* B2 PtTi (Pm-3m): WC density of states within about 0.2 eV of the Fermi level 1.380 states/eV per atom, mean Fermi velocity 4.007 10⁵ m/s